Relaxed structures from a DFT study of Sc(MeCp)3 adsorbed on α-cristobalite SiO2(101) with 4.9 single silanols per nm²

They can include metastable forms and reference structures, such as a clean host or a free molecule. Learned potentials proposed many of the starting structures, and made any amorphous part.

A slab (C18H37O64ScSi32), relaxed in r2SCAN+rVV10 with the first 40 atoms held:
152
Lattice="12.8567 0 0 -2.0524 12.6918 0 0 0 32" pbc="T T F"
H 7.08 2.814 5
H 3.353 5.987 5
H -0.375 9.16 5
H 8.755 12.333 5
H 1.73 0.184 5.474
H 10.859 3.357 5.474
H 7.132 6.53 5.474
H 3.405 9.703 5.474
O 5.86 1.102 6.332
O 2.133 4.275 6.332
O 11.262 7.448 6.332
O 7.535 10.621 6.332
Si 6.589 2.542 6.355
Si 2.862 5.715 6.355
Si -0.866 8.888 6.355
Si 8.264 12.061 6.355
Si 2.254 0.294 6.843
O 9.267 0.518 6.773
Si 11.383 3.467 6.843
O 5.539 3.691 6.773
Si 7.656 6.64 6.843
O 1.812 6.864 6.773
Si 3.929 9.813 6.843
O 10.941 10.037 6.773
O 0 2.816 6.898
O 9.129 5.989 6.898
O 5.402 9.162 6.898
O 1.675 12.335 6.898
Si 5.232 0.017 7.345
O 2.383 1.84 7.29
Si 1.505 3.19 7.345
O 11.512 5.013 7.29
Si 10.634 6.363 7.345
O 7.785 8.186 7.29
Si 6.907 9.536 7.345
O 4.058 11.358 7.29
O 7.806 2.577 7.414
O 4.078 5.75 7.414
O 0.351 8.923 7.414
O 9.48 12.096 7.414
Si 9.107 1.725 7.839
Si 5.374 4.89 7.849
O 10.411 2.675 7.864
O 6.68 5.843 7.865
Si 1.651 8.063 7.857
O 2.953 9.021 7.864
Si 10.779 11.238 7.858
O -0.773 12.191 7.864
O 5.267 0.641 8.83
O 1.545 3.818 8.829
O 10.692 6.991 8.826
O 6.885 10.168 8.839
O 8.912 1.153 9.331
O 5.143 4.297 9.331
O 1.47 7.495 9.361
O 10.577 10.695 9.368
Si 4.608 0.374 10.271
O 0.141 2.136 10.277
Si 0.911 3.563 10.284
O 9.274 5.303 10.253
Si 10.038 6.726 10.271
O 5.537 8.444 10.281
Si 6.285 9.877 10.31
O 1.77 11.651 10.253
O 3.59 1.572 10.622
O -0.115 4.759 10.624
O 9.013 7.93 10.583
Si 9.447 1.355 10.838
Si 5.701 4.459 10.841
O 5.237 11.035 10.753
O 7.181 3.829 10.941
Si 1.968 7.665 10.896
Si 11.078 10.845 10.904
O 10.908 0.707 11.031
O 3.441 7.045 11.103
O -0.302 10.222 11.076
O 9.564 2.903 11.278
O 5.823 6.012 11.253
O 2.069 9.225 11.31
O 5.781 0.378 11.389
Si 12.434 1.095 11.389
O 2.082 3.578 11.4
Si 8.683 4.264 11.351
O 11.194 6.747 11.403
Si 4.989 7.389 11.392
O 7.481 9.911 11.396
Si 1.237 10.602 11.377
O -1.654 12.398 11.358
O 8.421 0.532 11.772
Si 3.395 2.705 11.766
O 4.697 3.657 11.826
Si -0.345 5.881 11.772
O 0.936 6.862 11.848
Si 8.786 9.024 11.756
Si 5.079 12.278 11.77
O 10.052 10.029 11.851
O 8.825 5.034 12.777
O -0.219 1.733 12.874
O 5.169 8.012 12.879
O 1.519 11.227 12.856
H 12.349 2.643 13.023
H 1.217 12.123 13.047
H 6.582 2.249 13.085
O 8.453 8.248 13.146
O 3.173 1.956 13.194
O -0.587 5.111 13.186
H 8.714 7.319 13.193
H 6.079 8.084 13.197
O 4.934 11.813 13.349
H 7.956 11.598 13.41
H 8.329 4.628 13.525
H 2.286 2.023 13.565
H 11.383 5.191 13.554
H 4.067 11.444 13.572
H 9.064 1.48 13.792
C 7.162 2.615 13.92
C 8.391 2.075 14.393
C 7.827 11.598 14.483
H 5.926 4.3 14.649
C 6.838 3.717 14.715
H 4.958 1.202 14.941
H 6.701 9.712 14.866
H 10.87 0.799 15.086
C 7.158 10.613 15.247
H 2.81 11.207 15.196
Sc 5.75 12.624 15.39
C 8.27 12.603 15.367
C 8.816 2.896 15.487
C 5.43 0.614 15.713
C 7.864 3.897 15.688
C 3.359 11.895 15.83
H 9.748 2.8 16.029
H 7.628 5.928 16.368
C 7.205 11.015 16.598
C 7.877 12.257 16.683
C 6.192 1.121 16.786
C 7.878 4.938 16.761
H 4.561 9.415 16.799
H 6.431 2.162 16.947
C 4.094 11.52 16.978
H 8.859 5.004 17.235
H 6.801 10.472 17.438
H 7.149 4.722 17.55
C 4.189 10.135 17.532
C 6.639 0.023 17.56
H 3.201 9.79 17.848
C 10.241 0.316 17.938
H 9.909 1.356 17.892
H 11.317 0.326 18.127
H 4.839 10.098 18.405
H 7.24 0.079 18.456
H 7.708 12.542 18.799

A slab (C18H37O64ScSi32), relaxed in r2SCAN+rVV10 with the first 40 atoms held:
152
Lattice="12.8567 0 0 -2.0524 12.6918 0 0 0 32" pbc="T T F"
H 7.08 2.814 5
H 3.353 5.987 5
H -0.375 9.16 5
H 8.755 12.333 5
H 1.73 0.184 5.474
H 10.859 3.357 5.474
H 7.132 6.53 5.474
H 3.405 9.703 5.474
O 5.86 1.102 6.332
O 2.133 4.275 6.332
O 11.262 7.448 6.332
O 7.535 10.621 6.332
Si 6.589 2.542 6.355
Si 2.862 5.715 6.355
Si -0.866 8.888 6.355
Si 8.264 12.061 6.355
Si 2.254 0.294 6.843
O 9.267 0.518 6.773
Si 11.383 3.467 6.843
O 5.539 3.691 6.773
Si 7.656 6.64 6.843
O 1.812 6.864 6.773
Si 3.929 9.813 6.843
O 10.941 10.037 6.773
O 0 2.816 6.898
O 9.129 5.989 6.898
O 5.402 9.162 6.898
O 1.675 12.335 6.898
Si 5.232 0.017 7.345
O 2.383 1.84 7.29
Si 1.505 3.19 7.345
O 11.512 5.013 7.29
Si 10.634 6.363 7.345
O 7.785 8.186 7.29
Si 6.907 9.536 7.345
O 4.058 11.358 7.29
O 7.806 2.577 7.414
O 4.078 5.75 7.414
O 0.351 8.923 7.414
O 9.48 12.096 7.414
Si 9.107 1.725 7.84
Si 5.375 4.891 7.846
O 10.411 2.675 7.865
O 6.68 5.845 7.864
Si 1.649 8.061 7.853
O 2.951 9.021 7.865
Si 10.779 11.237 7.857
O -0.773 12.191 7.866
O 5.231 0.642 8.832
O 1.546 3.823 8.826
O 10.709 6.998 8.82
O 6.893 10.166 8.842
O 8.914 1.155 9.336
O 5.155 4.295 9.326
O 1.461 7.466 9.344
O 10.583 10.679 9.362
O 9.313 5.295 10.242
Si 4.615 0.398 10.3
O 0.193 2.12 10.291
Si 0.94 3.559 10.292
Si 10.062 6.724 10.265
O 5.529 8.463 10.287
Si 6.302 9.88 10.32
O 1.813 11.654 10.322
O -0.112 4.733 10.642
O 9.025 7.918 10.572
O 3.596 1.581 10.686
Si 9.478 1.354 10.836
Si 5.735 4.47 10.826
O 5.274 11.051 10.771
O 7.214 3.833 10.917
Si 1.983 7.627 10.87
Si 11.091 10.821 10.895
O 10.941 0.704 11.001
O 3.458 7.006 11.055
O -0.288 10.185 11.062
O 5.871 6.028 11.221
O 9.596 2.9 11.278
Si 8.714 4.26 11.338
O 2.087 9.19 11.271
O -1.636 12.369 11.348
O 5.834 0.426 11.364
Si 12.467 1.073 11.384
O 2.118 3.606 11.394
O 11.22 6.75 11.395
Si 4.995 7.376 11.372
O 7.5 9.888 11.406
Si 1.25 10.563 11.372
O 8.468 0.533 11.792
Si 3.431 2.749 11.811
O 4.74 3.692 11.829
Si -0.331 5.87 11.777
O 0.962 6.838 11.844
Si 8.806 9 11.759
Si 5.108 12.306 11.769
O 10.074 10.005 11.851
O 8.845 5.028 12.768
O 1.491 11.238 12.841
O -0.196 1.676 12.883
O 5.133 7.969 12.877
H 6.715 2.308 13.017
H 12.408 2.592 13.052
O 8.506 8.201 13.142
O -0.581 5.138 13.209
H 8.739 7.262 13.152
O 3.265 2.143 13.299
H 6.022 7.957 13.252
O 4.875 11.854 13.346
H 8.104 11.938 13.41
H 2.401 1.787 13.525
H 8.329 4.61 13.499
H 11.371 5.176 13.538
H 3.939 11.684 13.529
H 1.121 10.796 13.61
H 9.117 1.459 13.902
C 7.235 2.634 13.906
H 6.709 9.821 14.277
C 7.87 11.709 14.44
C 8.402 2.043 14.467
H 5.979 4.325 14.585
H 4.674 0.199 14.738
C 6.872 3.722 14.707
H 3.244 9.979 14.663
C 7.143 10.589 14.898
Sc 5.724 12.57 15.38
H 10.833 0.715 15.549
C 5.288 0.044 15.618
C 8.738 2.805 15.633
C 8.22 12.483 15.568
C 3.19 10.12 15.747
C 7.797 3.824 15.785
H 2.161 9.904 16.052
H 5.797 2.133 16.167
H 3.825 9.352 16.192
C 3.605 11.488 16.192
H 9.608 2.66 16.261
C 7.046 10.676 16.3
C 5.861 1.079 16.385
H 7.541 5.824 16.542
C 7.706 11.857 16.728
C 7.725 4.81 16.907
H 6.566 9.956 16.945
C 4.394 11.778 17.329
C 6.587 0.487 17.441
H 8.655 4.826 17.478
H 6.916 4.574 17.605
H 4.816 11.041 17.995
C 7.915 12.302 18.14
H 10.015 0.698 18.214
H 7.15 1.016 18.196
H 8.855 11.906 18.535
H 7.114 11.954 18.794

A slab (H16O64Si32), relaxed in r2SCAN+rVV10 with the first 40 atoms held:
112
Lattice="12.8567 0 0 -2.0524 12.6918 0 0 0 25" pbc="T T F"
H 7.08 2.814 5
H 3.353 5.987 5
H -0.375 9.16 5
H 8.755 12.333 5
H 1.73 0.184 5.474
H 10.859 3.357 5.474
H 7.132 6.53 5.474
H 3.405 9.703 5.474
O 5.86 1.102 6.332
O 2.133 4.275 6.332
O 11.262 7.448 6.332
O 7.535 10.621 6.332
Si 6.589 2.542 6.355
Si 2.862 5.715 6.355
Si -0.866 8.888 6.355
Si 8.264 12.061 6.355
Si 2.254 0.294 6.843
O 9.267 0.518 6.773
Si 11.383 3.467 6.843
O 5.539 3.691 6.773
Si 7.656 6.64 6.843
O 1.812 6.864 6.773
Si 3.929 9.813 6.843
O 10.941 10.037 6.773
O 0 2.816 6.898
O 9.129 5.989 6.898
O 5.402 9.162 6.898
O 1.675 12.335 6.898
Si 5.232 0.017 7.345
O 2.383 1.84 7.29
Si 1.505 3.19 7.345
O 11.512 5.013 7.29
Si 10.634 6.363 7.345
O 7.785 8.186 7.29
Si 6.907 9.536 7.345
O 4.058 11.358 7.29
O 7.806 2.577 7.414
O 4.078 5.75 7.414
O 0.351 8.923 7.414
O 9.48 12.096 7.414
Si 5.373 4.89 7.849
Si 9.105 1.721 7.851
O 10.409 2.675 7.865
O 6.681 5.841 7.866
Si 1.651 8.066 7.85
O 2.954 9.02 7.864
Si 10.778 11.239 7.855
O -0.774 12.192 7.864
O 5.274 0.65 8.825
O 1.536 3.829 8.823
O 10.679 6.975 8.838
O 6.918 10.168 8.83
O 5.139 4.301 9.334
O 1.46 7.496 9.349
O 8.909 1.167 9.355
O 10.573 10.688 9.36
Si 4.628 0.397 10.276
O 0.119 2.141 10.252
Si 0.898 3.56 10.273
O 9.239 5.322 10.283
Si 10.041 6.729 10.295
O 5.551 8.478 10.294
Si 6.296 9.916 10.298
O 1.766 11.686 10.257
O 3.61 1.605 10.607
O -0.138 4.748 10.626
O 9.031 7.938 10.629
O 5.269 11.105 10.664
Si 5.674 4.476 10.849
Si 9.416 1.34 10.882
Si 1.98 7.695 10.871
Si 11.09 10.855 10.887
O 7.145 3.819 10.979
O -0.293 10.225 11.049
O 10.895 0.723 11.06
O 3.445 7.055 11.065
O 5.819 6.032 11.246
O 9.528 2.898 11.326
Si 8.654 4.257 11.345
O 2.088 9.252 11.277
O -1.645 12.411 11.323
O 5.788 0.395 11.396
Si 12.431 1.099 11.374
O 2.068 3.582 11.386
O 11.202 6.717 11.424
Si 4.986 7.414 11.384
O 7.49 9.942 11.388
Si 1.242 10.621 11.364
O 8.391 0.554 11.843
Si 3.383 2.717 11.763
O 4.669 3.693 11.848
Si -0.307 5.887 11.76
O 0.939 6.91 11.831
Si 8.793 9.068 11.768
Si 5.066 12.251 11.801
O 10.069 10.058 11.854
O 8.756 5.011 12.793
O -0.165 1.738 12.853
O 5.098 8.018 12.881
O 1.492 11.213 12.858
H 12.389 2.64 13.017
H 1.297 12.139 13.038
O 3.132 1.968 13.186
O -0.444 5.072 13.167
H 5.971 8.265 13.207
O 8.468 8.342 13.188
H 8.739 7.421 13.267
O 4.917 11.629 13.283
H 2.205 1.936 13.453
H 4.11 11.14 13.47
H 8.535 4.5 13.575
H -0.277 5.548 13.982

The free adsorbate (C18H21Sc), relaxed in r2SCAN+rVV10:
40
C18H21Sc
Sc -0.008 -0.345 -0.394
C 2.437 -0.772 -0.859
C 2.239 -0.996 0.521
C 2.877 -0.246 1.646
C 1.357 -2.097 0.645
C 1.02 -2.55 -0.655
C 1.687 -1.724 -1.584
H 3.04 0.017 -1.285
H 2.213 -0.167 2.509
H 3.784 -0.755 1.984
H 3.164 0.762 1.346
H 1.023 -2.527 1.576
H 0.375 -3.381 -0.895
H 1.627 -1.8 -2.66
C -1.649 -0.537 1.475
C -1.786 -1.764 0.787
C -1.625 -3.124 1.377
C -2.228 -1.459 -0.521
C -2.431 -0.057 -0.616
C -2.071 0.514 0.62
H -1.327 -0.432 2.503
H -1.074 -3.089 2.318
H -2.607 -3.553 1.595
H -1.115 -3.819 0.709
H -2.43 -2.184 -1.299
H -2.788 0.479 -1.479
H -2.111 1.561 0.87
C 0.862 1.909 -0.757
C -0.156 2.824 -0.382
C -0.184 3.622 0.88
C -1.105 2.869 -1.412
C -0.704 1.987 -2.424
C 0.52 1.389 -2.052
H 1.835 1.856 -0.286
H 0.241 3.067 1.719
H -1.201 3.917 1.147
H 0.399 4.542 0.777
H -2.031 3.428 -1.385
H -1.242 1.783 -3.34
H 1.177 0.85 -2.718
